tetragonal titanium iron cobalt antimonide Ti2FeCoSb2(110) surface (space group I-42d, tetragonal), 6.2 Å thick film by PBEsol => mean distance to the nearest neighbour 2.421 Å, distance between the film's outermost nuclei 4.382 Å, shortest distance between two atoms 2.349 Å
LiAuS2 (space group C2/m), (010) surface, 12.4 Å film by HSE06 => mean distance to the nearest neighbour 2.334 Å, shortest distance between two atoms 2.051 Å
tetragonal Rb2VF2Br4(101) surface (space group I4/mmm, tetragonal), 11.6 Å thick film by r²SCAN => mean distance to the nearest neighbour 2.394 Å, distance between the film's outermost nuclei 9.032 Å, shortest distance between two atoms 1.784 Å
trigonal sodium iridium sulfide NaIrS2(11-20) surface (space group P-3m1, trigonal), 9.1 Å thick film by r²SCAN => mean distance to the nearest neighbour 2.434 Å, distance between the film's outermost nuclei 7.535 Å, shortest distance between two atoms 2.257 Å
tetragonal Hf5Pd3 intermetallic (space group P4/mmm, tetragonal), (110) slab, 11.4 Å thick film by r²SCAN => mean distance to the nearest neighbour 2.766 Å, distance between the film's outermost nuclei 9.618 Å, shortest distance between two atoms 2.697 Å
orthorhombic cobalt phosphosulphide(100) surface (space group Pca21, orthorhombic), 5.3 Å thick film by PBEsol => mean distance to the nearest neighbour 2.106 Å, distance between the film's outermost nuclei 3.830 Å, shortest distance between two atoms 2.066 Å
strontium tin germanide SrSn2Ge2, (11-20) thin film, about 10 Å thick, orientation given in the ordered crystal's axes, with aluminum in place of the outermost tin by PBEsol => mean distance to the nearest neighbour 2.698 Å, height between the outermost atoms 7.111 Å, distance from a replaced site to the nearest atom of the rest of the film 2.506 Å
tetragonal SrPt2CuGa intermetallic (space group I-4m2, tetragonal), (100) slab, 4.2 Å thick film by r²SCAN => mean distance to the nearest neighbour 2.589 Å, distance between the film's outermost nuclei 1.994 Å, shortest distance between two atoms 2.459 Å